1. bixbyite yttrium sesquioxide, pair made of germanium substituting for yttrium and calcium substituting for yttrium, charge +2, spin 1, on the Y site with 6 O at a mean 2.28 Å and the Y site with 6 O at a mean 2.28 Å, about C1 symmetry, nucleus: Y with 6 O at 2.20 to 2.46 Å, 4.7 Å from the atom with the most spin: DD-PBE0 on HSE06 geometries (remark: the isotropic part lacks core polarization) ⁸⁹Y Fermi contact coupling a$_{iso}$ 4.20 MHz, ⁸⁹Y uniaxial hyperfine constant (A∥ − a$_{iso}$)/2 0.08 MHz
2. w-aluminium nitride, pair made of yttrium substituting for aluminum and titanium substituting for aluminum, charge -1, spin 1, about Cs symmetry, nucleus: Y with 5 N at 2.12 to 2.80 Å, part of the defect, 3.11 Å from the atom with the most spin: PBEsol on HSE06 geometries (remark: hardly checked against measurements for such a metal; the isotropic part lacks core polarization) ⁸⁹Y Fermi contact coupling a$_{iso}$ 0.81 MHz, ⁸⁹Y uniaxial hyperfine constant (A∥ − a$_{iso}$)/2 -0.51 MHz
3. ordered Hf$_{0.5}$Zr$_{0.5}$O$_2$ [Pc, No. 7], yttrium substituting for hafnium, polar orthorhombic phase, Hf and Zr in alternate (001) planes, charge 0, spin 1/2, about C1 symmetry, nucleus: Y with 7 O at 2.15 to 2.43 Å, part of the defect, 4.66 Å from the atom with the most spin: HSE06 (remark: a lower, rearranged state exists; the defect's images may have set the spin's place; the isotropic part lacks core polarization) ⁸⁹Y Fermi contact coupling a$_{iso}$ -2.83 MHz, ⁸⁹Y uniaxial hyperfine constant (A∥ − a$_{iso}$)/2 -1.46 MHz
4. m-zirconium(IV) oxide, pair made of yttrium substituting for zirconium and niobium substituting for zirconium, charge +1, spin 1/2, about C1 symmetry, nucleus: Y with 7 O at 2.18 to 2.36 Å, part of the defect, 2.36 Å from the atom with the most spin: DD-PBE0 on HSE06 geometries (remark: the isotropic part lacks core polarization) ⁸⁹Y Fermi contact coupling a$_{iso}$ 3.17 MHz, ⁸⁹Y uniaxial hyperfine constant (A∥ − a$_{iso}$)/2 0.12 MHz